Task: estimate the PBEsol on HSE06 geometries result for a F-for-O substitution adjacent to an Al-for-Hf substitution (F_{O}–Al_{Hf}) in hafnia (HfO2) (Pca2_1) (charge -1, spin 1/2, on the O site with 3 Hf at a mean 2.10 Å, about C1 symmetry, nucleus: O with 4 Hf at 2.10 to 2.27 Å, 2.27 Å from the atom with the most spin) (remark: this charge is never the stable one; the electron may be partly the host's own).
Answer: isotropic ¹⁷O hyperfine coupling a -9.30 MHz, axial ¹⁷O hyperfine coupling b (A∥ = a + 2b) -6.04 MHz, quadrupole coupling eQVzz/h of ¹⁷O 0.99 MHz and net spin on the atom (in its Voronoi cell) 0.084 electrons

Task: estimate the TASK result for an O vacancy with added H near the interface of amorphous Al2O3 on β-Ga2O3(-201) (1.4 Å into the amorphous Al2O3 from interface 1) (remark: one site in one model; shallow levels aren't counted; the passivant doesn't stay bonded at the defect; its depth differs with its charge).
Answer: stable charge with the Fermi level at the VBM of β-Ga2O3 3 e and stable charge with the Fermi level at the CBM of β-Ga2O3 1 e

Q: What does rev-vdW-DF2 give for the reaction MoH* → Mo* + H* on Mo/Si-terminated tetragonal MoSi2(110) (remark: this method missed its lab check)?
A: The activation barrier from the adsorbed reactant is 0.32 eV.

Q: What does r2SCAN give for interstitial Pd in zinc-blende AlP (F-43m)?
A: The Bader charge of the Pd atom (defect charge 0) is -0.51 e.

Q: What does transition-state theory with Eckart tunneling on PW6B95-D3(BJ)//ωB97X-D3(BJ) give for the formation of RhH(SH)Cl(CO) from RhCl(CO) and H2S by gas-phase oxidative addition (remark: the same calculation in ωB97M-V missed its lab check on rates; in ωB97M-V at 300 °C it's limited by collisions, so only an upper bound; needs a change of spin, so may be far slower; another path, which needs no crossing of spins, may set the rate; overstated, as the saddle lies below the reactants; may be far slower at low pressure)?
A: The log10 of the rate constant in cm³ molecule⁻¹ s⁻¹ (100 °C, singlet path, high-pressure limit) is -9.4, the log10 of the rate constant in cm³ molecule⁻¹ s⁻¹ (200 °C, singlet path, high-pressure limit) is -9.3, the log10 of the rate constant in cm³ molecule⁻¹ s⁻¹ (300 °C, singlet path, high-pressure limit) is -9.3 and the log10 of the rate constant in cm³ molecule⁻¹ s⁻¹ (400 °C, singlet path, high-pressure limit) is -9.3.

Q: What does r²SCAN on HSE06 geometries give for interstitial Zn in diamond-cubic Ge (Fd-3m) (at the measured lattice, charge +1, spin 1/2, about Td symmetry, nucleus: Ge with 4 Ge at 2.44 to 2.45 Å, 8.5 Å from the atom with the most spin, mean of 12 alike) (remark: probably depends on the cell's size)?
A: The net spin on the atom (in its Voronoi cell) is 0.003 electrons.

Q: What does ωB97X-D3(BJ) give for gaseous Ti(OH)3F?
A: The dipole moment is 3.56 D.

Q: What does BEEF-vdW on rev-vdW-DF2 geometries give for an ordered monolayer of the thiol C12H23F3S (R-SH → RS* + H*, R = 12,12,12-trifluorododecyl, H* on a surface anion) on unpassivated (110) face of rutile-structured TiO2 (remark: not checked against measurements; sensitive to the slab's thickness; a small difference, which magnifies errors; at one density or more, not every molecule is bonded to the surface; at one density or more, protons moved, so the layer isn't quite the equation's product)?
A: The reaction energy per added molecule (on going from 3.49 to 3.92 per nm², negative if favourable) is -2.4 eV.

Q: What does DD-PBE0 on HSE06 geometries give for a N-for-O substitution adjacent to a N-for-O substitution (N_{O}–N_{O}) in argutite (germania) (charge 0, spin 1, about C2h symmetry, nucleus: O with 3 Ge at 1.88 to 1.90 Å, 2.47 Å from the atom with the most spin, mean of 2 alike)?
A: The isotropic ¹⁷O hyperfine coupling a is 2.77 MHz, the axial ¹⁷O hyperfine coupling b (A∥ = a + 2b) is -0.65 MHz, the quadrupole coupling eQVzz/h of ¹⁷O is 7.60 MHz and the net spin on the atom (in its Voronoi cell) is 0.001 electrons.

Q: What does ωB97M-V/SMD//B3LYP-D4 give for the second transition state in the aqueous oxidation of the Si-H bond of SiH2(SiH3)-H (a cluster model of silicon) by H2O2 with F⁻ (3 further explicit waters, etchant at 1 mol/L, its parts already together, multistep oxidation; at this point: H-O forms, Si-H breaks, O-O breaks and H transfer)?
A: The Si-H Wiberg bond order (bond to the leaving group) is 0.61, the intrinsic atomic orbital charge on the central Si is 0.65 e and the intrinsic atomic orbital charge on the leaving H is -0.22 e.

Q: What does harmonic transition-state theory on optB88-vdW//rev-vdW-DF2 give for the surface step Al(CH3)ClF* → AlClF* + CH3* on Al-terminated ZrAl3(110) with the D0₂₃ structure (remark: the same calculation in rev-vdW-DF2 missed its lab check on barriers)?
A: The log10 of the forward rate constant in s⁻¹ (200 °C) is 8.3, the log10 of the forward rate constant in s⁻¹ (300 °C) is 9.0, the log10 of the forward rate constant in s⁻¹ (400 °C) is 9.5, the log10 of the backward rate constant in s⁻¹ (300 °C, per site at unit coverages) is 12.1 and the log10 of the reaction probability per collision from the gas (300 °C) is 0.0.

Task: estimate the RPBE//rev-vdW-DF2 result for the reaction Ir(MeCp)(cod)* → Ir(cyclo[C(CH2)CHCHCHCH])(cod)* + H* on Ir(111) precovered with 5.0 O per nm² (1.61 nm² cell, cod: 1,5-cyclooctadiene) (remark: the reactant is unbound in this method, so this means little).
Answer: activation barrier from the adsorbed reactant 0.96 eV

Q: What does optB88-vdW on rev-vdW-DF2 geometries give for an ordered monolayer of the sulfonic acid C6H6O3S (R-SO3H → RSO3* + ½ H2, R = phenyl) on bare Rh(111) (4.6 molecules per nm², 2 per cell) (remark: this kind of calculation missed its lab check; such changes were mostly too negative; noisy by about 0.05 eV)?
A: The change in work function on coating is -2.75 eV.

Q: What does LAK ΔSCF on r²SCAN geometries give for the O atom (of those within 4 Å) whose 1s level changes most at an O vacancy holding one H (charge +1) in amorphous phase of In-Ga-Zn-O with 1:3:6 cation stoichiometry (remark: not checked against measurements; a learned potential made the glass; without the cell's charged background, about 0.2 eV higher per unit of positive charge; some sites include a lasting rearrangement of the glass)?
A: The core-level O 1s binding-energy shift (relative to its element's mean in the defect-free film, mean over 24 sites) is 0.24 eV, the core-level O 1s binding-energy shift (relative to its element's mean in the defect-free film, lowest of 24 sites) is -0.55 eV, the core-level O 1s binding-energy shift (relative to its element's mean in the defect-free film, highest of 24 sites) is 0.96 eV, the core-level O 1s binding-energy shift (relative to its element's mean in the defect-free film, mean over the 4 sites where it's bonded to 2 Ga and 1 Zn) is 0.43 eV, the core-level O 1s binding-energy shift (relative to its element's mean in the defect-free film, mean over the 5 sites where it's bonded to 1 Ga and 2 Zn) is 0.02 eV and the core-level O 1s binding-energy shift (relative to its element's mean in the defect-free film, mean over the 8 sites where it's bonded to 1 Ga and 3 Zn) is 0.34 eV.

Task: estimate the r2SCAN result for an O atom (bonded to 2 Ga and 1 Zn; 3.33 Å from the defect) at interstitial H (charge -1; as a hydroxyl; nearest metals Ga at 2.4 Å, Zn at 2.5 Å, Zn at 2.6 Å, Zn at 2.6 Å and Ga at 2.7 Å) in amorphous oxide of Ga and Zn in the atomic ratio 2:1 (remark: such values missed their lab check; a learned potential made the glass; metals trap two of the electrons; includes a lasting rearrangement of the glass).
Answer: quadrupole coupling C_Q of ¹⁷O 5.32 MHz and field-gradient asymmetry η 0.20

Task: estimate the HISS result for a regular Si atom (as a self-trapping site) near the interface of HfO2/SiO2 on Si(001) (model 2) (0.5 Å into the amorphous HfO2 from interface 2, the first interface of SiO2 with HfO2, at a site bonded to 4 O, Fermi level at the VBM of Si) (remark: one site in one model; not checked against measurements).
Answer: formation energy from the neutral site as built (charge 0) 0.00 eV

Q: What does r²SCAN+rVV10//rev-vdW-DF2 give for Al(C2H5)–acetylacetonate bond scission, Al(C2H5)(acac)* → Al(C2H5)* + acac*, on the aluminum-terminated NiAl(100) surface (acac: acetylacetonate) (remark: this method puts whole depositions too far uphill)?
A: The reaction energy (each species adsorbed separately) is 0.27 eV.

Task: estimate the binary-encounter-Bethe (BEB) theory on G0W0 levels//ωB97X-D3(BJ) result for gaseous WHCl (name: chlorohydridotungsten) (remark: not checked against measurements).
Answer: electron-impact ionization rate coefficient (Maxwellian electrons, kT = 2 eV) 6.1e-16 m³/s, electron-impact ionization rate coefficient (Maxwellian electrons, kT = 3 eV) 4e-15 m³/s, electron-impact ionization rate coefficient (Maxwellian electrons, kT = 5 eV) 2.1e-14 m³/s and electron-impact ionization rate coefficient (Maxwellian electrons, kT = 10 eV) 9.2e-14 m³/s

Q: What does r²SCAN+rVV10 give for a surface Ti atom (bonded to 5 N, and to O of the adsorbate; 0.1 Å below the adsorbate-free surface's top heavy atom) beside intact adsorbed COS on pristine TiN(100) (surface coverage 0.86 nm⁻²)?
A: The shortest bond length Ti-N is 1.98 Å, the longest bond length Ti-N is 2.28 Å and the bond length Ti-O (to the adsorbate) is 2.10 Å.

Q: What does LC-ωPBE-D3(BJ)/SMD//B3LYP-D4 give for Zr–N bond cleavage in ZrF3-NH2 (a cluster model of an oxidized zirconium nitride surface) by HF in aqueous solution (explicit solvation by 3 further H2O, 1 mol dm⁻³ etchant, mechanism in which the metal first coordinates the new ligand) (remark: this method missed its lab check; the change with temperature is unreliable; the metal has fewer neighbors than in many solids, so may react far more easily than its film; the metal may hold too few waters; ωB97M-V's barriers on metals are below measured ones)?
A: The log10 of the Eyring rate per bond in s⁻¹ (80 °C, 1 mol/L of etchant) is 5.9.

Task: estimate the ωB97X-D3(BJ) result for the reactant complex of the gas-phase abstraction Ru(EtCp)2 + F → Ru(cyclo[C(CHCH3)CHCHCHCH])(EtCp) + HF (doublet state).
Answer: entropy at 298 K and 1 bar relative to the separated reactants -112.3 J/(mol K), Ru-F distance (additional bond between the two reactants) 2.26 Å, Ru-F Mayer bond order (additional bond between the two reactants) 0.43, total Hirshfeld charge on the first reactant's atoms 0.40 e and net spin population on the first reactant's atoms 0.80

Task: estimate the HSE06//r²SCAN+rVV10 result for the removal of one surface atom as H2O(g) on initially bare monoclinic WO3(001), after adsorbing 3.7 HF per nm² (1.08 nm² cell) (remark: not checked against measurements; an upper bound).
Answer: removal energy (at the easiest site found, with any ligands taken from the surface) 0.98 eV

Q: What does HISS give for a near-interfacial As atom occupying one Si site in a stack of SiO2 on the polar planes of 4H-SiC (2.5 Å into the amorphous SiO2 from interface 2, the C face, (000-1), of 4H-SiC against SiO2, at a site bonded to 1 C + 3 O, Fermi level at the VBM of 4H-SiC, against grey As and Si) (remark: one site in one model; not checked against measurements)?
A: The formation energy (charge 0) is 5.71 eV and the formation energy (charge -1) is 8.40 eV.

Task: estimate the dielectric-dependent r²SCAN hybrid on r²SCAN geometries result for B interstitial at the Si-core Lomer dislocation in silicon carbide (SiC) (F-43m) (Burgers vector 1/2⟨110⟩, line along ⟨110⟩, glide plane (001), core structure: 5/7 ring, one defect per 12.3 Å of line) (remark: the same calculation in r2SCAN missed its lab check in Si; the crystal between the cell's cores is strongly sheared).
Answer: binding energy to the dislocation (positive if they attract, Fermi level at mid-gap, charge +1 at the core and +3 in the bulk) 4.13 eV

Q: What does DD-r²SCAN give for a N-for-O substitution adjacent to a La-for-Zr substitution (N_{O}–La_{Zr}) in monoclinic zirconium dioxide (P2_1/c) (ground-state structure at each charge state q) (remark: not checked against measurements)?
A: The transition level above valence band (+3/+1) is 1.91 eV, the pressure coefficient of the transition level's height above the valence band (+3/+1) is -12 meV/GPa and the pressure coefficient of the transition level's depth below the conduction band (+3/+1) is 14 meV/GPa.

Task: estimate the PBEsol result for a-Ir36Ta24N40 (rapidly cooled from the liquid state) (remark: some light atoms bonded to each other; its elements have begun to separate, so it may depend on the cell's size; not fully relaxed; a learned potential made the glass).
Answer: typical distance from Ta to the nearest Ta 3.11 Å, typical distance from Ta to the nearest Ir 2.73 Å, typical distance from Ta to the nearest N 1.97 Å, typical distance from Ir to the nearest Ir 2.59 Å, typical distance from Ir to the nearest N 2.05 Å and typical distance from N to the nearest N 2.62 Å

Q: What does PBE0-D3(BJ)//ωB97X-D3(BJ) give for the gas-phase ligand exchange CoCl2 + Al(N(CH3)2)3 → Co(N(CH3)2)Cl + Al(N(CH3)2)2Cl (remark: not checked against measurements; the saddle lies below the separated products; part of the path wasn't followed, so the barrier may be higher)?
A: The transition-state enthalpy at 298 K (relative to the separated reactants, quartet path) is -106.9 kJ/mol.

Task: estimate the r²SCAN+rVV10 result for the band of the Si-O stretch of OH bonded to Si (mixed with the antisymmetric Si-O stretch of O bonded to two Si; the lower in wavenumber of 2 such; 2 modes per cell) at the reacting site after the step O-H* + O-SiMe2(NMe2)* → (O)2SiMe2* + HNMe2 (earlier: SiMe2(NMe2)2 binds at O-H and loses NMe2 as HNMe2) on amorphous SiO2 surface model (OH coverage = 4.1 nm⁻²) (cell area 1.5 nm²) (remark: not checked against measurements; one small patch, and a learned potential made the glass; the product may have lower forms).
Answer: infrared intensity (per cell, field normal to the surface) 110 km/mol

Task: estimate the HSE06 result for oxygen-vacancy–hydrogen complex near the interface of an amorphous HfO2 film on amorphous Al2O3 (0.9 Å from interface 1 on the amorphous Al2O3 side) (remark: one site in one model; a lower structure may be missing; the passivant doesn't stay bonded at the defect; a nearby site is lower; a lower state of another sort isn't counted; includes a wider rearrangement of the stack; its depth differs with its charge; not checked against measurements).
Answer: binding energy (positive if bound) relative to interstitial H 4.6 Å into the amorphous Al2O3 (Fermi level at the VBM of amorphous HfO2) -0.14 eV

Q: What does r2SCAN give for platinum dialuminide (PtAl2) (Fm-3m) (fluorite structure, hydrostatically compressed to 8 GPa then sheared on (001) along [110], all other stresses relaxed, zero strain and stress at the pressurized state) (remark: past the first instability in r2SCAN)?
A: The shortest Al-Al distance (among the unstrained crystal's neighbours, at the highest stress) is 2.65 Å, the longest Al-Al distance (among the unstrained crystal's neighbours, at the highest stress) is 3.57 Å, the shortest Pt-Al distance (among the unstrained crystal's neighbours, at the highest stress) is 2.47 Å and the longest Pt-Al distance (among the unstrained crystal's neighbours, at the highest stress) is 2.69 Å.

Task: estimate the HSE06 on r²SCAN geometries result for an O atom (bonded to 2 In and 1 Ga; 3.64 Å from the defect) at interstitial H (charge +1; as a hydroxyl; nearest metals Zn at 2.3 Å, In at 2.4 Å, In at 2.6 Å, In at 2.7 Å and In at 3.5 Å) in amorphous phase of In-Ga-Zn-O with 3:2:1 cation stoichiometry (remark: such values missed their lab check; a learned potential made the glass).
Answer: quadrupole coupling C_Q of ¹⁷O 6.04 MHz

Q: What does RPBE//rev-vdW-DF2 give for the reaction H2O* → OH* + H* on Si-terminated HfSi(210) (axes b < c < a) (remark: not checked against measurements)?
A: The reaction energy (each species adsorbed separately) is -0.45 eV.